Computed values

We ran DFT (PBE) on a neutral Al-on-Ga antisite in GaAlB4N6 [P3m1] (48-atom cell) and found that its average nearest-neighbor outward relaxation at the defect site is -0.041 Å and its maximum host-atom displacement is 0.057 Å.
We ran DFT (PBEsol) on the MnP (100) surface [#62] (7.7 Å slab) and found that its specific surface energy is 2.91 J/m^2.
When an arsenic-for-oxygen substitution (site 5 of 5) in O2Si [#5] (on 1 of 24 sublattice sites) is calculated with HSE06 hybrid DFT (remark: doubtful), the computed maximum bandgap in the neighbourhood of the Fermi energy is 2.578 eV. In experiments on undoped O2Si (amorphous, fused silica), the band gap is 9.0 eV (298 K).
We ran DFT (PBEsol) on a neutral vacant silicon site (site 2 of 4) in ordered Si1.5Ge0.5C [#25] (supercell of 24 atoms) and found that its average DOS within approximately ±0.4 eV of the Fermi level is 0.186 states/eV per atom.